We ran HSE06+D3 on EuOs₄Sb₁₂ (space group Im3̄) and found that its spin moment of europium is 6.96 μB and its spin moment of osmium is 0.00 μB.
We ran DFT (PBEsol) on KEuPSe₄ (space group P2₁/m) and found that its spin moment of europium is 6.73 μB.
When europium oxysulfate (Eu₂O₂(SO₄)) (space group C2/c) is calculated with BLYP, the spin moment of europium is 6.06 μB and the spin moment of oxygen is 0.25 μB.
We ran RPBE on europous fluoride (EuF₂) (space group Fm3̄m) and found that its spin moment of europium is 6.80 μB.
We ran r2SCAN meta-GGA on Li₂EuGeS₄ (space group I4̄2m) and found that its spin moment of europium is 6.87 μB.
When LiEuPSe₄ (space group Ama2) is calculated with rVV10, the spin moment of europium is 6.72 μB.
We ran r2SCAN+rVV10 on EuIrGe₃ (space group I4mm) and found that its spin moment of europium is 6.74 μB.
We ran DFT (PBE) on EuRu4Sb12 (space group Im-3) and found that its spin moment of europium is 6.81 μB.
When europium(II) tungstate (EuWO₄) (space group I4₁/a) is calculated with r2SCAN0, the spin moment of europium is 6.83 μB and the spin moment of tungsten is 0.01 μB.
We ran HSE06+D3 on EuCdGeSe₄ (space group Ama2) and found that its spin moment of europium is 6.92 μB.
We ran HSEsol on KEuGeS₄ (space group P2₁) and found that its spin moment of europium is 6.13 μB.
We ran vdW-DF-cx on Eu₃In₂P₄ (space group Pnnm) and found that its spin moment of europium is 6.70 μB.
When Eu₃Sb₄S₉ (space group Pnma) is calculated with DFT (PBEsol), the spin moment of europium is 6.69 μB.
We ran DFT (PBE) on europium(III) tungstate (Eu₂W₃O₁₂) (space group C2/c) and found that its spin moment of europium is 6.01 μB.
When cubic europium(II) titanate is calculated with B3LYP, the spin moment of europium is 6.79 μB.
We ran rVV10 on EuPd₂Si₂ (space group I4/mmm) and found that its spin moment of europium is 6.63 μB.
When EuZnGeS4 (space group Fddd) is calculated with DFT-LDA, the spin moment of europium is 6.65 μB.
We ran DFT-LDA on Eu₉MgB₂₀O₄₁S₂ (space group P6₃/m) and found that its spin moment of europium is 6.30 μB.
We ran HSE06 hybrid DFT on KEuSiS₄ (space group P2₁) and found that its spin moment of europium is 6.15 μB.
When Eu3Fe5O12 (space group Ia-3d) is calculated with PBE+U, the spin moment of europium is 6.02 μB and the spin moment of iron is 3.84 μB.
We ran r2SCAN+D3 on rock salt europium monotelluride and found that its spin moment of europium is 6.89 μB. When it is measured, the ordered moment is 6.94 μB (NaCl type, for Eu, extrapolated to 0 K).
When EuCdGeS4 (space group Ama2) is calculated with r2SCAN+D3, the spin moment of europium is 6.83 μB.
When EuCd2P2 (space group P-3m1) is calculated with optB88-vdW, the spin moment of europium is 6.76 μB.